With PBEsol on HSE06 geometries, we obtain for a vacancy on the gallium sublattice in GaN (charge 0, spin 3/2, about C3v symmetry, nucleus: Ga with 4 N at 1.94 to 1.95 Å, 4.41 Å from the atom with the most spin, mean of 6 alike) (remark: the isotropic part lacks core polarization) an isotropic hyperfine parameter a(⁶⁹Ga) of -2.60 MHz and a ⁶⁹Ga anisotropic hyperfine parameter b (A∥ = a + 2b) of 0.28 MHz.